Cr2GaC (No. 194) was studied in r2SCAN, where its energy of formation equals -0.10 eV per atom. weberite Ca2Sb2O7 was studied in r2SCAN, where its density equals 5.17 g/cm³, its energy above competing phases equals -81 meV/atom and its cohesive energy equals 5.01 eV/atom. Within r2SCAN, BaSrO2 (No. 166) is found to have an electronic permittivity of 3.74, a lowest optical vibration at Γ of 77 cm⁻¹ and a highest vibration at Γ, with the longitudinal shift of 439 cm⁻¹. Within r2SCAN, W2Mo3C (P4132) (no spin) is found to have a bulk modulus of 296 GPa. Ho2Pt9Ge3 (C2/c) was studied in r2SCAN, where its density equals 16.39 g/cm³, its energy above competing phases equals 22 meV/atom and its states at Fermi level equals 0.32 per eV per atom. Within r2SCAN, a (201) slab of Nb4CuSi (No. 124) is found to have a surface energy of 2.53 J/m². Cd5OS4 (No. 119) was studied in r²SCAN+D4, where its bulk modulus equals 69 GPa. 2H-NbSe2 was studied in r²SCAN+rVV10, where its barrier to sliding equals 1.88 meV/Å² and its barrier to sliding, at the harder gap if there are two equals 1.88 meV/Å². YAgSnSb (No. 129) was studied in r2SCAN, where its shear modulus equals 34 GPa and its Young's modulus equals 86 GPa. Within r²SCAN+rVV10, against HSE06's band edges, Mn on Ta's site in Ba3TaAs3O (Pnma) is found to have a defect's donor level, below the conduction-band bottom of 1.60 eV, a defect's acceptor level, above the valence-band top of 0.91 eV and a defect's deepest level, from the nearer band edge of 0.73 eV. Mn12Fe17 (I-43m) was studied in r2SCAN, where its net moment equals 1.58 μB per atom. Ho3Co4Ga4 (Immm) was studied in revTPSS (remark: 4f moments left out), where its largest atomic moment equals 0.91 μB, its magnetisation equals 0.00 T, its size of the spin polarisation at Fermi level equals 0.00 % and its lead of parallel spins over the best other order equals -12 meV per magnetic atom. Within r²SCAN+U, CdCl2-type NiO2 is found to have a calculated band gap of 1.72 eV. Pd5Cd2Tl (No. 139) was studied in r2SCAN, where its energy of formation equals -0.35 eV per atom. A (0001) slab of YRh3 (No. 194) was studied in r²SCAN+rVV10, where its work function equals 3.01 eV. ScRhTe (No. 216) was studied in DD-r²SCANH with spin-orbit coupling, where its calculated band gap equals 1.02 eV. Within r²SCAN with the RPA's correction, a neutral Mn-site vacancy in MnPt5Ge (No. 123) is found to have an energy of a vacancy of Mn with the RPA's correction of 3.65 eV. Within r2SCAN, a (170) slab of HfTaB3 (No. 63) is found to have a surface energy of 3.21 J/m². The (011) surface of Cr7C3 (Pnma) (no spin) was studied in PBEsol, where its work function equals 4.19 eV. Within r²SCAN+rVV10, Ta2VSe2S4 (Cm) is found to have a volume of 20.2 Å³ per atom. Within the study of adsorption in HSE06 (starting from r²SCAN+rVV10's structures), a (001) slab of Ag2HgSnTe4 (No. 121) is found to have an adsorption energy of CO by HSE06 of -0.02 eV. Mg4Zn12TeSe15 (No. 8) was studied in r²SCANh, where its net moment equals 0.00 μB per atom. V4Pt2CN (No. 164) was studied in r2SCAN, where its bulk modulus equals 249 GPa. The (001) surface of Mn2Pd3 (I4/mmm) was studied in RPBE (remark: on (001), next to Pd), where its barrier to splitting gaseous O2 in RPBE equals 0.49 eV, its barrier to splitting adsorbed O2 in RPBE equals 0.616 eV, its transition-state energy for splitting O2 in RPBE equals 0.49 eV and its energy of O2's fragments side by side in RPBE equals 0.15 eV.